First-principles data

With r2SCAN0, we obtain for cubic magnesium cobaltite in Fd-3m, no. 227 (initial space group Fd-3m) a calculated smallest direct gap of 5.578 eV.
Calculations on W2S3Se in P-3m1 (P-3m1 order with 20% unlike pairs) with r2SCAN+D3(BJ) yield a calculated smallest direct gap of 1.159 eV.